Calculated properties

crystal; symmetry; functional; mean clamped-ion dielectric constant; n∞ (orientational average)
Rb2Li2ZrTe4; C222; PBEsol; 5.124; 2.264